Calculated properties

r²SCAN+rVV10 predicts that Zr(NMe2)4 adsorbed on bare wurtzite ZnO(10-10) (coverage 0.54 per nm², intact) has a shortest Zr_ads–O_surf bond distance of 2.18 Å, a shortest N_ads–Zn_surf bond distance of 2.01 Å, a largest adsorption-induced change in Zr-N bond length of 0.343 Å, a largest adsorption-induced change in C-N bond length of 0.035 Å and a largest adsorption-induced change in C-H bond length of -0.018 Å.